crystal & space group & functional & remark & formation enthalpy [eV atom⁻¹] \\
\hline
MgIn$_2$SiO$_6$ & I4/m, No. 87 & RPA@r2SCAN & - & -2.22 \\
low-temperature triclinic iridium ditelluride & - & r2SCAN & - & -0.31 \\
MgCd$_2$STe$_2$ & Cm, No. 8 & PBEsol+D3(BJ) & doubtful: it includes the strain energy of another functional's geometry & -0.55 \\
Ba3Ag2Sn2 & C2/m & r2SCAN & - & -0.56 \\
La$_3$Pt$_4$Cd$_4$ & Immm, No. 71 & PET-OMAD-S (machine-learned potential) & - & -0.75 \\
Rb2OsO4 & I-42m & PBEsol & - & -1.36 \\
ScPtNiGa & P6$_3$mc, No. 186 & SOGGA & doubtful: it includes the strain energy of another functional's geometry & -0.81 \\
Pt$_3$S$_2$Se$_2$Te$_2$ & Cm, No. 8 & PBEsol & - & -0.39 \\
V$_8$Ga$_2$C$_3$N$_3$ & P$\bar{3}$m1, No. 164 & LDA & doubtful: it includes the strain energy of another functional's geometry & -0.93 \\
Sc$_2$FeRuCo$_4$C$_2$ & I4/mmm, No. 139 & PBEsol & - & -0.34 \\
scheelite-type CsTcO4 & I41/a & SevenNet-l3i5 (machine-learned potential) & - & -1.71 \\
In$_3$GaAl$_2$As$_5$P & Cm, No. 8 & r2SCAN & - & -0.48 \\